- pseudomorphic Si0.5Ge0.5 on Si(001), Ge atom (bonded to 3 Si at 2.42 to 2.49 Å; 2.0 Å from the defect's centre; 0.8 Å into the Si0.5Ge0.5 from the interface) at a Si vacancy (charge -1; spin moment 1 μB; 2.1 Å into the Si0.5Ge0.5 from the interface) in a stack: PBEsol ΔSCF on HSE06 geometries (remark: atoms' shifts narrowly missed their lab check; one small model of the interface; the mean of any spin-split line) ΔEB(Ge 2p) relative to the same atom in the defect-free system -0.80 eV
- diamond-cubic germanium (space group Fd3̄m), pair made of a substitutional Sn atom and a substitutional S atom, at the measured lattice, charge +2, atom: Ge with 3 Ge at 2.45 to 2.46 Å and 1 S at 2.50 Å, 2.5 Å from the defect: r2SCAN ΔSCF (remark: such values missed their lab check; one k-point can split like atoms by about 0.3 eV; less sure, as charge may have moved towards the hole) Ge 2p core-level shift relative to the perfect crystal 0.96 eV, final-state contribution to the Ge 2p core-level shift relative to the perfect crystal -0.08 eV
- monoclinic zirconium(IV) oxide, pair made of Ge substituting for Zr and Ga substituting for Zr, charge -1, atom: Ge with 6 O at 1.87 to 2.28 Å, part of the defect: HSE06 ΔSCF on r2SCAN geometries (remark: such values missed their lab check) Ge 2p core-level binding energy shift relative to substitutional Ge on the Zr site in charge state 0 -0.24 eV
- GeO₂ on (111)-oriented Ge, Ge atom (bonded to 3 Ge at 2.48 to 2.50 Å; 0.0 Å from the defect's centre; 0.5 Å into the Ge from the interface) at a Ge dangling bond (backed by three Ge) (charge -1; 0.5 Å into the Ge from the interface) in a stack: HSE06 ΔSCF (remark: atoms' shifts narrowly missed their lab check; one small model of the interface) ΔEB(Ge 2p) relative to the same atom in the defect-free system -1.06 eV
- SiO₂ on strain-relaxed Si₀.₇₅Ge₀.₂₅(001), Ge atom (bonded to 3 Si at 2.38 to 2.48 Å; 0.0 Å from the defect's centre; 0.4 Å into the Si0.75Ge0.25 from the interface) at a Ge dangling bond (backed by three Si) (charge -1; 0.4 Å into the Si0.75Ge0.25 from the interface) in a stack: PBEsol ΔSCF on HSE06 geometries (remark: atoms' shifts narrowly missed their lab check; one small model of the interface; the alloy is an ordered stand-in) Ge 2p CLS vs. the mean BE in the defect-free Si₀.₇₅Ge₀.₂₅ interior -1.15 eV, initial-state contribution to the Ge 2p core-level shift relative to the mean line position inside defect-free Si₀.₇₅Ge₀.₂₅ -1.32 eV, core-hole screening term in the germanium 2p photoemission shift from the mean line inside the Si₀.₇₅Ge₀.₂₅ before the defect is introduced 0.17 eV
- A-type lanthanum sesquioxide, pair made of Y substituting for La and Ge substituting for La, charge -3, atom: Ge with 2 O at 1.99 to 2.09 Å and 1 La at 3.17 Å, part of the defect: r2SCAN ΔSCF (remark: such values missed their lab check) Ge 2p core-level binding energy shift relative to substitutional Ge on the La site in charge state +1 -2.89 eV, initial-state term of ΔEB(Ge 2p) (reference: Ge on the La site, defect charge +1) -2.01 eV, final-state relaxation contribution to the Ge 2p BE shift (reference: Ge on the La sublattice at charge +1) -0.88 eV
- SiO2 on relaxed Si0.25Ge0.75(001), Ge atom (bonded to 1 Si at 2.40 Å and 2 Ge at 2.52 to 2.54 Å; 0.0 Å from the defect's centre; 0.3 Å into the Si0.25Ge0.75 from the interface) at a Ge dangling bond (backed by two Ge and one Si) (charge -1; 0.3 Å into the Si0.25Ge0.75 from the interface) in a stack: r2SCAN ΔSCF on HSE06 geometries (remark: atoms' shifts narrowly missed their lab check; one small model of the interface; the alloy is an ordered stand-in) ΔEB(Ge 2p) relative to the same atom in the defect-free system -1.39 eV
- HfO₂ with an interfacial layer of SiO₂ on Si₀.₇₅Ge₀.₂₅(001) strained to match silicon, Ge atom (bonded to 3 Si at 2.38 to 2.48 Å; 2.2 Å from the defect's centre; 3.2 Å into the Si0.75Ge0.25 from the Si0.75Ge0.25/SiO2 interface at the channel's upper face) at a Si vacancy (charge -1; spin moment 1 μB; 1.7 Å into the Si0.75Ge0.25 from the Si0.75Ge0.25/SiO2 interface at the channel's upper face) in a stack: HSE06 ΔSCF (remark: atoms' shifts narrowly missed their lab check; one small model of the interface; the alloy is an ordered stand-in; the mean of any spin-split line; atoms move off their sites) Ge 2p CLS vs. the mean BE in the defect-free Si₀.₇₅Ge₀.₂₅ interior -0.95 eV
- Si₀.₇₅Ge₀.₂₅ biaxially strained to match the underlying Si(001) substrate, Ge atom (bonded to 4 Si at 2.39 to 2.42 Å; 3.8 Å from the defect's centre; 6.2 Å into the Si0.75Ge0.25 from the other interface) at a Ge vacancy (charge -1; spin moment 1 μB; 7.6 Å into the Si0.75Ge0.25 from the interface) in a stack: PBEsol ΔSCF on HSE06 geometries (remark: atoms' shifts narrowly missed their lab check; one small model of the interface; the mean of any spin-split line) ΔEB(Ge 2p) relative to the same atom in the defect-free system -0.30 eV
- wurtzite aluminium nitride, pair made of Ge substituting for Al and B substituting for Al, charge +1, atom: Ge with 4 N at 1.86 to 1.91 Å, part of the defect: PBEsol ΔSCF on r2SCAN geometries (remark: such values missed their lab check) Ge 2p core-level binding energy shift relative to substitutional Ge on the Al site in charge state +1 -0.05 eV